Mg3Cu2Zn (Cmmm)
functional: DFT (r2SCAN)
ΔE_f: -0.07 eV per atom

KNaYScTe4 (P2/m)
functional: DFT-PBEsol
incompressibility: 32 GPa

Hf2MoNi (P4/mmm), at the lattice parameters of Hf2MoPd
functional: DFT (r2SCAN)
remark: doubtful: differences from other cells or methods may come from unequal k-meshes, smearings or other settings; without LO-TO splitting
top zone-centre optical mode: 189 cm-1

Pb2Fe2OS2F2 (I4/mmm), under biaxial strain of -3% in the (001) plane
functional: hybrid DFT (HSE06)
total magnetic moment per atom: 0.89 μB/atom

Cd2SnSiAs4 (I-4)
functional: r2SCAN+D3(BJ)-ATM
volume per atom: 25.8 Å^3/atom

Ba2AsI (R-3m)
functional: DFT-PBEsol
lowest Γ-point phonon frequency excluding acoustic modes (imaginary reported as negative): 56.91 cm-1
average κ_L at room temperature: 1.534 W/m-K
phonon thermal conductivity perpendicular to the c-axis at room temperature: 1.744 W/m-K
lattice thermal conductivity in the c direction at room temperature: 1.115 W/m-K
directionally averaged lattice thermal conductivity at room temperature without isotope scattering: 1.536 W/m-K

CsRb2MnO4 (I-4)
functional: DFT (r2SCAN)
highest spin moment of any atom: 1.566 μB

IrCu5 (R32)
functional: HSE12s+SOC
calculated VBM–CBM gap: 0.00 eV

Mn3HgSe2Te2 (P3m1)
functional: PET-OMat-S (machine-learned potential)
remark: not the ground state
lowest Γ-point phonon frequency excluding acoustic modes (imaginary reported as negative): 21.23 cm-1

α-Mg, -3.6% [11-20] uniaxial strain, lateral dimensions fixed
functional: DFT-PBEsol
remark: doubtful
strain energy E_s: 6.200 meV per atom

GeSi7 (R3)
functional: DFT-PBEsol
incompressibility: 87 GPa

GeS2 (Fdd2), [010] axis strained uniaxially by +1.6%
functional: DFT-PBEsol
strain energy E_s: 1.028 meV per atom
uniaxial stress (tension positive): 0.747 GPa